| Crystal | System | Method | Remark | IIR per cell (E ⊥ surface) [km/mol] |
|---|---|---|---|---|
| SiO2 (amorphous, surface OH: 4.1 nm⁻²) | band of the Si-O stretch of OH bonded to Si (mixed with the Si-O stretch of O bonded to Hf and Si; one mode per cell) at the reacting site before the step (O)2Hf(NEtMe)2* + H2O → (O)2Hf(NEtMe)(OH)* + HNEtMe (earlier: Hf(NEtMe)4 binds at O-H and loses NEtMe as HNEtMe, then the grafted group loses NEtMe as HNEtMe to another O-H), slab model with a cell area of 1.5 nm² | rev-vdW-DF2 | not checked against measurements; one small patch, and a learned potential made the glass | 11 |